DFT results

compound & symmetry & case & functional & ionisation energy [eV] \\
\hline
SnSiGe2 & R3m & (11-20) surface, 6.2 Å film, hydrogen-capped & DFT (PBEsol) & 4.67 \\